DFT results

orthorhombic Sm₇VO₄Se₈ (Pbam) by r2SCAN -> local magnetic moment on V excluding 4f moments 1.48 Bohr magnetons
monoclinic PdPt₃B₂ (Pm) by r2SCAN -> electron occupation of the 4d subshell per palladium atom 9.2, DOS-weighted average of E − E_F over occupied Pd 4d states -3.12 eV, electron occupation of the 5d subshell per platinum atom 8.9, DOS-weighted average of E − E_F over occupied Pt 5d states -3.61 eV, electron occupation of the 2p subshell per boron atom 2.5, DOS-weighted average of E − E_F over occupied B 2p states -5.08 eV
orthorhombic La₂RhPt₇P (Amm2) by r2SCAN -> spectral width of the hyperbolic regime 0.00 eV, average interband ε₂ between 800 and 2500 nm 41
tetragonal Ba₅AuZn₄ (P4/mmm) by r2SCAN -> mean Bader basin volume V_Bader of Ba 30.6 Å3, mean Bader basin volume V_Bader of Au 37.9 Å3, mean Bader basin volume V_Bader of Zn 36.2 Å3
cubic Mg₇Al (Fm3̄m) by r2SCAN -> average Mg Bader charge 0.41 e, average Al Bader charge -2.84 e
monoclinic Ca₂Au₃Zn₂ (C2/m) by r2SCAN -> unscreened Drude plasma energy 5.46 eV, smallest principal value of unscreened ħω_p 4.58 eV, ħω of the lowest plasmon 9.26 eV, −ε_1/ε_2 at 633 nm 1.0, solar absorptance of an opaque sample 28 %, luminous transmittance of a 10 nm thick film 33 %
monoclinic RbAgRuBr₆ (C2) by r²SCAN+rVV10 -> average spin moment per Ru atom including induced moments 2 Bohr magnetons
tetragonal TaRhGa₂ (P4/mmm) by r2SCAN -> mean Bader basin volume V_Bader of Ta 16.6 Å3, mean Bader basin volume V_Bader of Rh 16.6 Å3, mean Bader basin volume V_Bader of Ga 13.1 Å3